r²SCAN + a Boltzmann size-effect model gives Mg in I4/mmm ((001) top surface, current along [100], single crystal with fully diffuse surfaces) (remark: not checked against measurements; in this method it relaxed into a higher symmetry; the lattice has imaginary phonons at 295 K in one or more functionals) a 295 K resistivity of a square nanowire, 5 nm × 5 nm cross-section of 18.9 μΩ-cm, a 295 K resistivity of a square nanowire, 10 nm × 10 nm cross-section of 11.1 μΩ-cm and a 295 K resistivity of a square nanowire, 20 nm × 20 nm cross-section of 7.15 μΩ-cm.
r²SCAN + a Boltzmann size-effect model gives Sc3MgRu2 in P4/mmm, no. 123 (J ∥ [1-10] on (111), single crystal, Fuchs-Sondheimer-type diffuse surfaces with p = 0) (remark: not checked against measurements; its bulk resistivity comes from a calculation that missed its lab check) a 295 K resistivity of a square nanowire, 5 nm × 5 nm cross-section of 39.2 μΩ-cm, a 295 K resistivity of a square nanowire, 10 nm × 10 nm cross-section of 25.7 μΩ-cm and a 295 K resistivity of a square nanowire, 20 nm × 20 nm cross-section of 18.8 μΩ-cm.